First-principles data

- YAlO3 [R-3c, no. 167]: HSE06@PBE computed electronic band gap 6.97 eV